bare a-HfO₂, tricarbonyl(trimethylenemethane)ruthenium adsorbed, in-plane cell area 1.19 nm² | HSE06-D3(BJ)//r²SCAN+rVV10 (remark: not checked against measurements; one patch of a glass that a learned potential made; the adsorbed molecule has a nearly broken bond) | adsorption energy for molecular (undissociated) adsorption, negative if favorable: -1.22 eV
clean (100)-oriented TiN surface, tricarbonyl(trimethylenemethane)ruthenium adsorbed on a full inhibitor layer of diethyl disulfide (bound by Et2S2 → 2 C2H5S*; 2.8 per nm²), in-plane cell area 1.78 nm² | r²SCAN+rVV10 (remark: not checked against measurements; its electronic state is in doubt) | adsorption energy for molecular (undissociated) adsorption, negative if favorable: -0.49 eV